tetragonal intermetallic URuGa<sub>5</sub> (space group P4/mmm, No. 123)
functional: DFT-LDA
largest atomic spin magnetic moment: 1.398 Bohr magnetons

Rb3CrO8 (space group I-42m), on the lattice of K3CrO8
functional: GGA-PBEsol
largest atomic spin magnetic moment: 1.079 Bohr magnetons
MAE (positive for easy axis): 0.002 meV per atom
MAE density (easy axis if positive): 0.025 MJ/m³
μ<sub>orb</sub> of the most magnetic element: -0.029 Bohr magnetons